Calculated properties

We ran r²SCAN + harmonic transition-state theory on the dangling orbital on indium coordinated by two P and one O in the vicinity of the interface that Al2O3 forms with the In-terminated (001) surface of InP (0.5 Å into the InP from interface 1, the upper cation-terminated (001) face of InP against Al2O3, total charge +1, reaction: In-H + H in a bond of the channel → bare In + H2) (remark: one path at one site in one model; the bonds that change differ from those named; an end point may not be fully relaxed; the path dips below its start; only H's modes are counted; no tunnelling; not checked against measurements) and found that its kinetic isotope effect on the forward rate, hydrogen over deuterium (at 125 °C) is 3.3 and its kinetic isotope effect on the forward rate, hydrogen over deuterium (at 400 °C) is 2.1.